Formula & Space group & Case & Method & Remark & Result \\
\hline
CsInBr$_3$(110) surface & Fm$\bar{3}$m, #225 & 12.1 Å film & HISS & - & calculated smallest valence-to-conduction band gap at the same k-point 1.724 eV \\
RhAsTe & P213 & - & HSEsol & - & calculated smallest valence-to-conduction band gap at the same k-point 1.327 eV \\
Sc$_2$Ir$_6$B & Fm$\bar{3}$m, #225 & - & PBEsol & without LO-TO splitting & highest phonon wavenumber at q = 0 (without LO–TO splitting) 690 1/cm \\
YSc$_2$N$_3$ & P2$_1$/m, #11 & - & MACE-MPA-0 (machine-learned potential) & - & formation enthalpy -1.84 eV per atom \\
BaSr$_2$V$_2$O$_8$ & R3m, #160 & - & r²SCAN & - & reciprocal of the direction-averaged inverse hole effective mass 2.339 m_e \\
RbScFeCl$_6$ & P312, #149 & neutral Rb self-interstitial ($\mathrm{Rb_{i}}$), 27-atom cell & PBEsol & - & total spin moment m$_s$ of the cell 11 μB; max. atomic spin moment m$_s$ 3.209 μB \\
ScGe$_2$ (scandium digermanide) & Cmcm, #63 & (100) facet, 7.7 Å film & optB86b-vdW & - & DOS within ~0.2 eV of E$_F$ 0.590 states/eV per atom \\
Cu$_2$ZrS$_3$(001) surface & C2/m, #12 & 19.2 Å film & r2SCAN+rVV10 & - & ionization potential 4.81 eV \\
CaLaRh$_2$ & P4/mmm, #123 & neutral antisite Rh on the La sublattice ($\mathrm{Rh_{La}}$), 32-atom cell & PBEsol & - & DOS within ~0.4 eV of E$_F$ 0.573 states/eV per atom \\
Mg$_2$Ga$_2$S$_2$Se$_3$ & P$\bar{3}$m1, #164 & - & LDA & - & calculated bandgap 0.57 eV \\
CsAgF$_3$ & Cmmm, #65 & neutral vacancy on the F sublattice ($\mathrm{V_{F}}$) (site 1 of 2), 30-atom cell, from the pure elements & r²SCAN & - & formation enthalpy 2.18 eV \\
TiMo$_2$TaS$_8$ & P$\bar{6}$m2, #187 & Se incorporated on the S sublattice ($\mathrm{Se_{S}}$) (site 1 of 4), 12.5% Se & PBEsol+DMFT & - & highest long-lived on-site d-electron moment in the paramagnetic (PM) phase 0.051 μB; largest instantaneous d-shell magnetic moment 1.743 μB \\